compound & symmetry & method & ΔE$_f$ [eV per atom] \\
\hline
Ba$_3$Fe$_2$O$_7$ & Ccce, no. 68 & r²SCAN+U & -2.33 \\